{"formula": "PF5", "sg": "P63/mmc", "xc": "r2SCAN+rVV10", "density [g/cm³]": 2.80, "energy above competing phases [meV/atom]": -901, "cohesive energy [eV/atom]": 4.16}